DFT results

| Formula | Symmetry | System | Method | Remark | Result |
|---|---|---|---|---|---|
| Ca2Y4HfTiP8 | C2/m, no. 12 | - | DFT-PBEsol | - | volume 20.6 Å³ per atom |
| cubic CaSiO3 perovskite | Pm-3m | Y substituting for Ca, 12.5% Y | hybrid DFT (HSE06) | doubtful | net spin moment of the cell 0.250 μB; largest spin moment on one atom 0.025 μB |
| Zr6CoSn2 | P-62m, no. 189 | neutral Sn vacancy defect, 27-atom simulation cell | HISS | doubtful: a missing or small moment may come from starting with too little spin, or none | density of states within about 0.4 eV of the Fermi level 0.674 states/eV per atom |
| MgRh2Zn2(1 0 0) surface | P4/mbm, no. 127 | t_film = 13.8 Å | DFT (r2SCAN) | - | surface energy 1.62 J/m² |
| Ba4TeSe3S4 | Cm | - | SCAN+rVV10 | doubtful: it includes the strain energy of another functional's geometry | energy of mixing from BaSeS and BaTeS in the Cmcm structure 1.968 meV/atom |
| MnVB6 | Cm, no. 8 | - | WC | doubtful: it includes the strain energy of another functional's geometry | energy of mixing from VB3 and MnB3 in the C2/m structure 9.759 meV/atom |
| orthorhombic PtSi | Pnma | Na substituting for Si, 1 in 16 | hybrid DFT (HSE06) | - | substitution energy 0.63 eV |
| Zr4CoP | P4/mcc, no. 124 | Rh on the Co site, 1 of 4 replaced | DFT-PBEsol | - | density of states within about 0.4 eV of the Fermi level 0.973 states/eV per atom |